Calculated properties

According to PBE0-D3(BJ) on r2SCAN+rVV10 geometries, the reaction Si-O + CH3OH → Si-OCH3 + H-O of one molecule with one Si-O bond in Si27C18O45H54 model of organosilicate glass (SiCOH) with a methyl-to-silicon ratio of 2:3 (at one 1.62 Å bond picked as typical, with the attacked Si bonded to 3 O and 1 C, and the leaving O to 2 Si at an angle of 150° to the bond) (remark: not checked against measurements; the glass is a bond-switching model) has an energy of the pre-reaction complex relative to the gas-phase molecule and the bare glass of -0.37 eV. According to RPBE ΔSCF on r2SCAN+rVV10 geometries, a surface N atom (bonded to 6 Ti; 2.3 Å below the surface's top heavy atom; one of 12 alike) of O-terminated TiN(111) (1 ML of O on the sites of the next N layer, with H on one third of the O atoms) (remark: its lab check passed, but had no case like this; an idealized termination) has an E_B(N 1s) (E_F = 0, calibrated to one experimental line) of 397.34 eV and a ΔBE(N 1s) vs. the substrate peak of 0.13 eV. At the r2SCAN+rVV10 level, wurtzite Ga0.75Sc0.25N with O on 6.25% of the anion sites and compensating vacancies on 2.08% of the cation sites (stress-free, one quasi-random Ga35Sc12N45O3 cell) (remark: not checked against measurements) shows an a of 3.267 Å and a c of 5.191 Å. According to r2SCAN+rVV10, an isolated slab with 6 metal-atom layers built from bulk P21/c ZrO2 in the (010) orientation (with 1 NH3 taken up on each face per 27 Å² cell) (remark: not checked against measurements) has a mean bond length in cation plane 1 from each surface, averaged over both sides of 2.145 Å, a mean bond length in cation plane 2 from each surface, averaged over both sides of 2.143 Å and a mean bond length in cation plane 3 from each surface, averaged over both sides of 2.145 Å. According to r2SCAN on r2SCAN+rVV10 geometries, an O atom (bonded to H and C) of intact adsorbed HCOOH on clean (111) surface of copper (coverage 1.14 per nm²) has a Q_Bader of O (ground state) of -1.22 e, a Q_Bader of O (final state, incl. core-hole charge) of -0.80 e and a number of electrons gained by the adsorbate on core-hole formation from Bader analysis, which overestimates the charge transfer of 0.66. At the optB88-vdW on rev-vdW-DF2 geometries level, an ordered monolayer of the phosphonic acid C6H7O3P (R-PO(OH)2 → RPO3H* + ½ H2, R = phenyl) on bare Au(111) (3.43 molecules per nm², 1 per cell) (remark: not checked against measurements; noisy by about 0.05 eV; without the herringbone reconstruction) shows a work function of the unfunctionalized surface of 5.47 eV. At the binary-encounter-Bethe (BEB) theory on Hartree-Fock orbitals with an ωB97M-V threshold level, gaseous TaO(NH2)3 (name: triamidooxotantalum) (remark: not checked against measurements; Hartree-Fock's electronic state may differ from DFT's) shows a total electron ionization cross section at 70 eV of 12.9 Å², a total electron ionization cross section at 100 eV of 12.8 Å², a total electron ionization cross section at 200 eV of 10.6 Å², a total electron ionization cross section at 500 eV of 6.41 Å² and a total electron ionization cross section at 1000 eV of 3.94 Å². According to r2SCAN+rVV10//rev-vdW-DF2, the reaction Ru(C6H6)(chd)* → Ru(cyclo[CCHCHCHCHCH])(chd)* + H* on Ru(0001) precovered with 5.0 O per nm² (1.59 nm² cell, chd: 1,3-cyclohexadiene) (remark: the same calculation in rev-vdW-DF2 missed its lab check on clean surfaces' barriers; any barrier to entering the layer is left out) has an E_a,app (from the gas-phase reactant) of -1.37 eV.